Relaxed structures from a DFT study of CH3 adsorbed on Ru(0001) precovered with 1.9 (Cp) per nm²

They can include metastable forms and reference structures, such as a clean host or a free molecule. Learned potentials proposed many of the starting structures, and made any amorphous part.

A slab (C16H18Ru100), relaxed in rev-vdW-DF2 with the first 50 atoms held:
134
Lattice="13.5531 0 0 -6.7765 11.7373 0 0 0 22.5" pbc="T T F"
Ru 0 1.565 6
Ru 2.711 1.565 6
Ru 5.421 1.565 6
Ru 8.132 1.565 6
Ru 10.842 1.565 6
Ru -1.355 3.912 6
Ru 1.355 3.912 6
Ru 4.066 3.912 6
Ru 6.777 3.912 6
Ru 9.487 3.912 6
Ru -2.711 6.26 6
Ru 0 6.26 6
Ru 2.711 6.26 6
Ru 5.421 6.26 6
Ru 8.132 6.26 6
Ru -4.066 8.607 6
Ru -1.355 8.607 6
Ru 1.355 8.607 6
Ru 4.066 8.607 6
Ru 6.776 8.607 6
Ru -5.421 10.955 6
Ru -2.711 10.955 6
Ru 0 10.955 6
Ru 2.711 10.955 6
Ru 5.421 10.955 6
Ru 1.355 0.782 8.138
Ru 4.066 0.782 8.138
Ru 6.777 0.782 8.138
Ru 9.487 0.782 8.138
Ru 12.198 0.782 8.138
Ru 0 3.13 8.138
Ru 2.711 3.13 8.138
Ru 5.421 3.13 8.138
Ru 8.132 3.13 8.138
Ru 10.843 3.13 8.138
Ru -1.355 5.477 8.138
Ru 1.355 5.477 8.138
Ru 4.066 5.477 8.138
Ru 6.777 5.477 8.138
Ru 9.487 5.477 8.138
Ru -2.711 7.825 8.138
Ru 0 7.825 8.138
Ru 2.711 7.825 8.138
Ru 5.421 7.825 8.138
Ru 8.132 7.825 8.138
Ru -4.066 10.172 8.138
Ru -1.355 10.172 8.138
Ru 1.355 10.172 8.138
Ru 4.066 10.172 8.138
Ru 6.777 10.172 8.138
Ru 0.004 10.95 10.244
Ru -0.009 1.563 10.277
Ru 2.71 1.566 10.286
Ru 5.417 1.563 10.286
Ru 8.135 1.564 10.287
Ru 10.85 1.567 10.259
Ru -1.355 3.918 10.268
Ru 1.358 3.916 10.278
Ru 4.063 3.915 10.27
Ru 6.773 3.92 10.285
Ru 9.485 3.919 10.267
Ru -2.712 6.256 10.252
Ru 0.002 6.257 10.284
Ru 2.706 6.259 10.267
Ru 5.42 6.261 10.263
Ru 8.137 6.264 10.27
Ru -4.061 8.614 10.286
Ru -1.359 8.603 10.269
Ru 1.353 8.607 10.282
Ru 4.068 8.602 10.281
Ru 6.78 8.604 10.27
Ru 5.423 10.948 10.252
Ru -5.425 10.959 10.27
Ru -2.71 10.958 10.253
Ru 2.716 10.955 10.274
Ru 1.344 0.78 12.323
Ru 9.49 0.791 12.346
Ru 2.672 3.142 12.326
Ru 5.418 3.126 12.311
Ru 0.037 3.154 12.319
Ru 8.135 3.167 12.309
Ru 1.339 5.471 12.338
Ru 0.036 7.821 12.325
Ru 2.66 7.838 12.327
Ru 5.418 7.844 12.348
Ru 8.15 7.859 12.323
Ru 1.374 10.141 12.326
Ru -4.099 10.171 12.325
Ru -1.354 10.164 12.344
Ru 4.068 10.154 12.324
Ru 6.819 10.179 12.324
Ru 4.04 0.801 12.431
Ru 6.774 0.792 12.383
Ru 12.219 0.767 12.389
Ru 10.851 3.114 12.421
Ru -1.353 5.495 12.361
Ru 4.057 5.473 12.421
Ru 6.782 5.476 12.397
Ru 9.517 5.487 12.364
Ru -2.714 7.804 12.365
C -2.704 6.266 14.062
C -0.26 11.36 14.433
C 11.038 0.338 14.459
C 6.218 1.037 14.493
C 9.774 1.07 14.466
C 4.742 1.164 14.528
C 12.138 1.269 14.519
C 10.127 2.501 14.514
C 11.558 2.626 14.535
C 4.75 5.186 14.545
C 6.228 5.274 14.53
H 9.96 5.743 14.507
H -1.791 5.765 14.482
C 4.229 6.523 14.509
C 6.57 6.673 14.476
H -2.709 7.303 14.493
C 5.347 7.474 14.471
C -1.505 10.593 14.458
C -2.596 11.578 14.508
H 7.534 7.077 14.798
H 0.688 10.92 14.755
H 4.338 11.03 14.772
H 9.452 3.258 14.918
H 3.234 6.795 14.866
H -3.587 11.337 14.894
H 8.916 0.686 15.021
H -0.454 1.035 14.977
H 6.873 1.761 14.983
H 4.234 2.017 14.979
H -1.461 3.477 14.957
H 4.213 4.35 14.994
H 6.863 4.525 15.005
H 5.3 8.434 14.99
H -1.567 9.645 14.998

A slab (C16H18Ru100), relaxed in rev-vdW-DF2 with the first 50 atoms held:
134
Lattice="13.5531 0 0 -6.7765 11.7373 0 0 0 22.5" pbc="T T F"
Ru 0 1.565 6
Ru 2.711 1.565 6
Ru 5.421 1.565 6
Ru 8.132 1.565 6
Ru 10.842 1.565 6
Ru -1.355 3.912 6
Ru 1.355 3.912 6
Ru 4.066 3.912 6
Ru 6.777 3.912 6
Ru 9.487 3.912 6
Ru -2.711 6.26 6
Ru 0 6.26 6
Ru 2.711 6.26 6
Ru 5.421 6.26 6
Ru 8.132 6.26 6
Ru -4.066 8.607 6
Ru -1.355 8.607 6
Ru 1.355 8.607 6
Ru 4.066 8.607 6
Ru 6.776 8.607 6
Ru -5.421 10.955 6
Ru -2.711 10.955 6
Ru 0 10.955 6
Ru 2.711 10.955 6
Ru 5.421 10.955 6
Ru 1.355 0.782 8.138
Ru 4.066 0.782 8.138
Ru 6.777 0.782 8.138
Ru 9.487 0.782 8.138
Ru 12.198 0.782 8.138
Ru 0 3.13 8.138
Ru 2.711 3.13 8.138
Ru 5.421 3.13 8.138
Ru 8.132 3.13 8.138
Ru 10.843 3.13 8.138
Ru -1.355 5.477 8.138
Ru 1.355 5.477 8.138
Ru 4.066 5.477 8.138
Ru 6.777 5.477 8.138
Ru 9.487 5.477 8.138
Ru -2.711 7.825 8.138
Ru 0 7.825 8.138
Ru 2.711 7.825 8.138
Ru 5.421 7.825 8.138
Ru 8.132 7.825 8.138
Ru -4.066 10.172 8.138
Ru -1.355 10.172 8.138
Ru 1.355 10.172 8.138
Ru 4.066 10.172 8.138
Ru 6.777 10.172 8.138
Ru 0.003 10.945 10.242
Ru -0.006 1.561 10.275
Ru 2.708 1.562 10.283
Ru 5.418 1.564 10.281
Ru 8.133 1.566 10.279
Ru 10.851 1.569 10.263
Ru -1.359 3.904 10.263
Ru 1.348 3.917 10.279
Ru 4.068 3.918 10.275
Ru 6.774 3.917 10.283
Ru 9.485 3.922 10.262
Ru -2.72 6.252 10.276
Ru 0.003 6.256 10.284
Ru 2.7 6.263 10.261
Ru 5.422 6.261 10.261
Ru 8.137 6.262 10.267
Ru -4.069 8.614 10.281
Ru -1.357 8.611 10.27
Ru 1.357 8.608 10.28
Ru 4.062 8.602 10.283
Ru 6.773 8.599 10.28
Ru 5.424 10.949 10.252
Ru -5.426 10.959 10.271
Ru -2.709 10.953 10.26
Ru 2.715 10.959 10.279
Ru 1.346 0.781 12.327
Ru 9.494 0.784 12.337
Ru 0.035 3.146 12.319
Ru 2.672 3.138 12.32
Ru 5.424 3.124 12.312
Ru 8.141 3.17 12.312
Ru 1.364 5.446 12.334
Ru 9.472 5.478 12.33
Ru 2.665 7.844 12.335
Ru 8.173 7.834 12.326
Ru 1.386 10.144 12.328
Ru -4.106 10.174 12.326
Ru 4.07 10.157 12.324
Ru 6.815 10.177 12.324
Ru 4.043 0.804 12.432
Ru 6.778 0.791 12.369
Ru 12.217 0.767 12.413
Ru 10.845 3.139 12.423
Ru -1.353 5.507 12.352
Ru 4.054 5.468 12.385
Ru 6.793 5.477 12.436
Ru -2.704 7.792 12.352
Ru -0.002 7.795 12.357
Ru 5.432 7.839 12.355
Ru -1.362 10.187 12.353
C -1.354 7.027 14.064
C -0.279 11.31 14.431
C 11.178 0.369 14.486
C 6.278 1.004 14.481
C 9.831 0.954 14.458
C 4.811 1.208 14.519
C 12.154 1.421 14.539
C 10.02 2.411 14.494
C 11.426 2.708 14.54
C 4.564 5.328 14.518
H -1.34 6.02 14.546
C 6.624 6.476 14.535
C 4.296 6.745 14.466
H -2.268 7.548 14.461
C 5.553 7.481 14.485
H -0.463 7.579 14.474
C -1.56 10.613 14.466
C -2.6 11.657 14.518
C 6.034 5.168 14.553
H 0.65 10.826 14.749
H 3.342 7.188 14.767
H 4.59 11.088 14.835
H 9.251 3.098 14.856
H 7.623 6.7 14.913
H -3.596 11.471 14.922
H 9.016 0.483 15.012
H -0.408 1.308 14.98
H 6.971 1.686 14.978
H 4.352 2.098 14.952
H -1.714 3.608 14.995
H 6.519 4.295 14.993
H 3.882 4.619 14.989
H 5.649 8.444 14.991
H -1.675 9.674 15.011

A slab (C16H18Ru100), relaxed in rev-vdW-DF2 with the first 50 atoms held:
134
Lattice="13.5531 0 0 -6.7765 11.7373 0 0 0 22.5" pbc="T T F"
Ru 0 1.565 6
Ru 2.711 1.565 6
Ru 5.421 1.565 6
Ru 8.132 1.565 6
Ru 10.842 1.565 6
Ru -1.355 3.912 6
Ru 1.355 3.912 6
Ru 4.066 3.912 6
Ru 6.777 3.912 6
Ru 9.487 3.912 6
Ru -2.711 6.26 6
Ru 0 6.26 6
Ru 2.711 6.26 6
Ru 5.421 6.26 6
Ru 8.132 6.26 6
Ru -4.066 8.607 6
Ru -1.355 8.607 6
Ru 1.355 8.607 6
Ru 4.066 8.607 6
Ru 6.776 8.607 6
Ru -5.421 10.955 6
Ru -2.711 10.955 6
Ru 0 10.955 6
Ru 2.711 10.955 6
Ru 5.421 10.955 6
Ru 1.355 0.782 8.138
Ru 4.066 0.782 8.138
Ru 6.777 0.782 8.138
Ru 9.487 0.782 8.138
Ru 12.198 0.782 8.138
Ru 0 3.13 8.138
Ru 2.711 3.13 8.138
Ru 5.421 3.13 8.138
Ru 8.132 3.13 8.138
Ru 10.843 3.13 8.138
Ru -1.355 5.477 8.138
Ru 1.355 5.477 8.138
Ru 4.066 5.477 8.138
Ru 6.777 5.477 8.138
Ru 9.487 5.477 8.138
Ru -2.711 7.825 8.138
Ru 0 7.825 8.138
Ru 2.711 7.825 8.138
Ru 5.421 7.825 8.138
Ru 8.132 7.825 8.138
Ru -4.066 10.172 8.138
Ru -1.355 10.172 8.138
Ru 1.355 10.172 8.138
Ru 4.066 10.172 8.138
Ru 6.777 10.172 8.138
Ru 8.133 1.563 10.242
Ru 0.002 1.562 10.253
Ru 2.708 1.57 10.278
Ru 5.423 1.563 10.265
Ru 10.85 1.571 10.276
Ru -1.342 3.917 10.259
Ru 1.35 3.903 10.279
Ru 4.06 3.912 10.281
Ru 6.772 3.907 10.276
Ru 9.481 3.918 10.277
Ru -2.717 6.268 10.26
Ru -0.012 6.254 10.276
Ru 2.714 6.263 10.276
Ru 5.419 6.269 10.271
Ru 8.133 6.262 10.278
Ru -4.065 8.605 10.276
Ru -1.365 8.608 10.277
Ru 1.353 8.612 10.282
Ru 4.071 8.619 10.259
Ru 6.783 8.611 10.26
Ru -5.426 10.95 10.275
Ru 2.709 10.95 10.28
Ru -2.705 10.956 10.29
Ru -0.002 10.952 10.271
Ru 5.418 10.958 10.28
Ru 9.511 0.746 12.318
Ru 1.384 0.79 12.325
Ru 4.034 0.779 12.329
Ru 12.205 0.775 12.324
Ru 2.701 3.126 12.332
Ru 10.834 3.122 12.337
Ru 1.4 5.507 12.335
Ru 4.067 5.461 12.317
Ru 6.787 5.471 12.311
Ru 9.483 5.511 12.323
Ru -2.7 7.844 12.338
Ru -1.362 10.148 12.336
Ru -4.022 10.181 12.325
Ru 1.367 10.186 12.326
Ru 4.017 10.208 12.334
Ru 6.775 0.763 12.384
Ru 0.012 3.117 12.442
Ru 5.382 3.146 12.438
Ru 8.112 3.132 12.355
Ru -1.356 5.477 12.384
Ru 0.015 7.835 12.358
Ru 2.678 7.822 12.353
Ru 5.415 7.814 12.352
Ru 8.141 7.819 12.438
Ru 6.795 10.188 12.37
C 1.415 7.099 14.068
C 7.686 1.666 14.45
C -2.471 4.468 14.438
C 5.709 9.223 14.445
C 6.348 1.124 14.499
C 5.421 2.272 14.529
C -1.012 2.638 14.518
C 11.122 3.019 14.471
C 7.631 3.125 14.47
C 6.196 3.481 14.519
C -1.124 4.997 14.5
H 1.442 6.071 14.501
C 7.25 7.458 14.54
H 0.49 7.606 14.46
H 2.274 7.65 14.531
C 5.81 7.776 14.486
C 7.034 9.807 14.5
C -0.214 3.83 14.554
C 7.991 8.686 14.552
H 10.203 5.055 14.726
H 4.802 9.767 14.731
H 8.563 1.094 14.764
H -0.676 1.672 14.9
H 4.414 2.2 14.942
H 10.35 2.413 14.944
H 5.838 4.424 14.936
H 7.63 6.521 14.95
H 6.115 0.171 14.975
H 8.372 3.709 15.022
H 0.775 3.868 15.011
H -0.908 5.93 15.024
H 5.059 7.156 14.979
H -4.557 8.789 14.962
H 7.236 10.76 14.993

A slab (C16H18Ru100), relaxed in rev-vdW-DF2 with the first 50 atoms held:
134
Lattice="13.5531 0 0 -6.7765 11.7373 0 0 0 22.5" pbc="T T F"
Ru 0 1.565 6
Ru 2.711 1.565 6
Ru 5.421 1.565 6
Ru 8.132 1.565 6
Ru 10.842 1.565 6
Ru -1.355 3.912 6
Ru 1.355 3.912 6
Ru 4.066 3.912 6
Ru 6.777 3.912 6
Ru 9.487 3.912 6
Ru -2.711 6.26 6
Ru 0 6.26 6
Ru 2.711 6.26 6
Ru 5.421 6.26 6
Ru 8.132 6.26 6
Ru -4.066 8.607 6
Ru -1.355 8.607 6
Ru 1.355 8.607 6
Ru 4.066 8.607 6
Ru 6.776 8.607 6
Ru -5.421 10.955 6
Ru -2.711 10.955 6
Ru 0 10.955 6
Ru 2.711 10.955 6
Ru 5.421 10.955 6
Ru 1.355 0.782 8.138
Ru 4.066 0.782 8.138
Ru 6.777 0.782 8.138
Ru 9.487 0.782 8.138
Ru 12.198 0.782 8.138
Ru 0 3.13 8.138
Ru 2.711 3.13 8.138
Ru 5.421 3.13 8.138
Ru 8.132 3.13 8.138
Ru 10.843 3.13 8.138
Ru -1.355 5.477 8.138
Ru 1.355 5.477 8.138
Ru 4.066 5.477 8.138
Ru 6.777 5.477 8.138
Ru 9.487 5.477 8.138
Ru -2.711 7.825 8.138
Ru 0 7.825 8.138
Ru 2.711 7.825 8.138
Ru 5.421 7.825 8.138
Ru 8.132 7.825 8.138
Ru -4.066 10.172 8.138
Ru -1.355 10.172 8.138
Ru 1.355 10.172 8.138
Ru 4.066 10.172 8.138
Ru 6.777 10.172 8.138
Ru 8.134 1.563 10.242
Ru 0.002 1.563 10.253
Ru 2.708 1.57 10.277
Ru 5.423 1.563 10.264
Ru 10.85 1.572 10.276
Ru -1.341 3.917 10.26
Ru 1.35 3.903 10.279
Ru 4.06 3.912 10.281
Ru 6.772 3.908 10.277
Ru 9.481 3.918 10.278
Ru -2.717 6.269 10.26
Ru -0.012 6.255 10.276
Ru 2.715 6.264 10.277
Ru 5.42 6.269 10.272
Ru 8.133 6.264 10.28
Ru -4.064 8.606 10.275
Ru -1.365 8.608 10.277
Ru 1.353 8.612 10.282
Ru 4.07 8.619 10.257
Ru 6.783 8.61 10.26
Ru 2.709 10.949 10.28
Ru -5.424 10.95 10.274
Ru -2.704 10.957 10.29
Ru -0.002 10.952 10.27
Ru 5.418 10.957 10.28
Ru 9.512 0.745 12.317
Ru 1.386 0.791 12.325
Ru 4.034 0.779 12.328
Ru 12.204 0.775 12.323
Ru 2.701 3.126 12.332
Ru 10.834 3.122 12.337
Ru 1.4 5.507 12.335
Ru 4.067 5.463 12.317
Ru 6.785 5.471 12.31
Ru 9.483 5.512 12.323
Ru -2.699 7.844 12.338
Ru -1.362 10.149 12.336
Ru -4.02 10.18 12.327
Ru 1.366 10.187 12.327
Ru 4.015 10.204 12.334
Ru 6.774 0.765 12.379
Ru 0.012 3.116 12.443
Ru 5.382 3.147 12.439
Ru 8.113 3.132 12.358
Ru -1.356 5.477 12.385
Ru 0.015 7.835 12.358
Ru 2.678 7.821 12.353
Ru 5.417 7.815 12.362
Ru 8.142 7.82 12.438
Ru 6.793 10.189 12.359
C 1.418 7.102 14.068
C 7.71 1.708 14.445
C -2.462 4.483 14.437
C 5.671 9.163 14.445
C 6.38 1.14 14.494
C 5.435 2.272 14.529
C -1.014 2.645 14.519
C 11.123 3.033 14.47
C 7.629 3.163 14.472
C 6.188 3.495 14.52
C -1.112 5.004 14.502
H 1.442 6.074 14.501
C 7.31 7.486 14.547
H 0.491 7.609 14.457
H 2.275 7.652 14.534
C 5.853 7.728 14.497
C 7.979 8.754 14.543
C 6.966 9.821 14.488
C -0.208 3.832 14.555
H 10.216 5.075 14.726
H 4.739 9.661 14.732
H 8.596 1.147 14.758
H -0.683 1.677 14.9
H 4.429 2.182 14.941
H 10.349 2.435 14.949
H 5.814 4.431 14.941
H -4.57 8.916 14.938
H 6.168 0.187 14.979
H 8.364 3.761 15.016
H 0.781 3.865 15.012
H -0.891 5.937 15.023
H 7.74 6.579 14.974
H 5.133 7.065 14.982
H 7.114 10.78 14.989
